Within r2SCAN, an O atom (neighbours Ga at 1.86 Å (which has 4 O), In at 2.10 Å (5 O), In at 2.10 Å (4 O); 2.46 Å from the defect) at interstitial H (charge 0; as H on metal; nearest metals Zn at 1.8 Å, In at 2.2 Å, In at 3.0 Å, Zn at 3.1 Å and Zn at 3.3 Å) in a-InGaZnO4 at a low density of 5.53 g/cm³ (remark: a learned potential made the glass; the structure isn't a minimum in HSE06; this form is never the stable one in HSE06) is found to have an isotropic ¹⁷O hyperfine coupling of -20.2 MHz, a principal ¹⁷O hyperfine value (smallest in size) of -11.4 MHz, a principal ¹⁷O hyperfine value (middle in size) of -11.5 MHz and a principal ¹⁷O hyperfine value (largest in size) of -37.8 MHz.